At the DFT (r2SCAN) level, LiCoAs (P4/nmm) shows a ⟨q_Bader⟩(Li) of 0.87 e, a ⟨q_Bader⟩(Co) of 0.01 e and a ⟨q_Bader⟩(As) of -0.88 e.